Simulation summary

| Compound | Space group | Case | Functional | Remark | Formation enthalpy [eV] |
|---|---|---|---|---|---|
| InGa3Te3S | P3m1 | neutral In_S, 32-atom cell, from the pure elements | MACE-MPA-0 (machine-learned potential) | doubtful: it includes the strain energy of another functional's geometry | 2.22 |